Computed values

Formula; Case; Method; Remark; R(Si-C) in the transition-state geometry, new bond [angstrom]; R(H-C) in the transition-state geometry, new bond [angstrom]; R(Si-H) in the transition-state geometry, bond broken [angstrom]; Lower bound on the imaginary frequency of the transition state [cm⁻¹]
stepped (0001) surface of 4H-SiC (bilayer step height), all other surface sites capped by H; reaction SiH4(g) → SiH3* + H* (dissociative adsorption) at two neighbouring atoms of a step's edge (bare C and bare C), 2.62 nm² cell; r2SCAN+rVV10; its electronic state is in doubt; 4.29; 1.57; 1.63; 904